| Compound | Symmetry | Method | Result |
|---|---|---|---|
| ZrHf2TaN4 | P2/m, #10 | SevenNet-0 (machine-learned potential) | atomic volume 12 Å³/atom |
| Sc3LiIn3Si2 | P-62m, #189 | r2SCAN meta-GGA | theoretical density 5.172 g cm⁻³; average nearest-neighbor distance 2.768 Å; a-axis lattice constant 7.137 Å; c lattice constant 3.948 Å; ⟨d⟩ from the Li site to its 9 NNs 2.764 Å |